First-principles data

PBE run on Te2MoO9 (No. 123), cell parameters taken from W2MoO9 finished: mean distance to the nearest neighbour = 1.908 Å, mean distance from the Te site to its 6 nearest neighbours = 1.914 Å
PBE run on RbLuSe2 (R-3m), +3% uniaxial strain along [0001], other dimensions held finished: mean distance to the nearest neighbour = 3.024 Å, shortest distance from Lu to its first shell of neighbours = 2.862 Å, longest distance from Lu to its first shell of neighbours = 2.862 Å
r2SCAN run on Ti3W3Ir2 (Pmm2), +2.4% biaxial strain in the (001) plane, other dimensions held finished: mean distance to the nearest neighbour = 2.582 Å, shortest distance from Ti to its first shell of neighbours = 2.469 Å, longest distance from Ti to its first shell of neighbours = 3.158 Å
PBEsol run on CaMgTe2Se8 (I-4), on the lattice of CaMgW2Se8 finished: mean distance to the nearest neighbour = 2.697 Å, mean distance from the Te site to its 4 nearest neighbours = 2.718 Å